DFT results

formula	space group	method	surface energy σ [J/m²]
AgAsS(010) surface	Pnma	r²SCAN+rVV10	0.53